Calculated properties

| Crystal | Functional | Remark | Result |
|---|---|---|---|
| 4H-SiC crystal grown in hydrogen (10^−1 bar, 1950 °C, anion share 0.5) with Al incorporated at 10^19.58 cm⁻³ | HSE06 defect energies in mass action | hydrogen from H2 or its compound with the anion, whichever gives it the lower chemical potential | log₁₀(p/cm⁻³) 18.40; log10 of the compensating charge concentration in cm⁻³ 16.37; chemical-potential supersaturation -0.281 eV |
| GaP, doped with 10^17 cm⁻³ Cd, grown at 900 °C with anion share 0 | r2SCAN | - | log₁₀(p/cm⁻³) 16.96; acceptor transition level relative to the VBM 0.0561 eV; log10 of the solid solubility limit in atoms/cm³ 17.84; chemical-potential supersaturation -0.266 eV |
| Li-doped SnS (10^18.7 cm⁻³) grown at 300 °C with an anion share of 0.9 | r2SCAN | - | log₁₀(p/cm⁻³) 19.38; acceptor transition level relative to the VBM 0.00141 eV; log10 of the solid solubility limit in atoms/cm³ 20.11; chemical-potential supersaturation -0.289 eV |
| Nb-doped WS₂ (10^17.5 cm⁻³) grown at 575 °C with an anion share of 0.7 | r2SCAN | - | log₁₀(p/cm⁻³) 17.17; acceptor transition level relative to the VBM 0.110 eV; log10 of the solid solubility limit in atoms/cm³ 20.39; chemical-potential supersaturation -1.04 eV |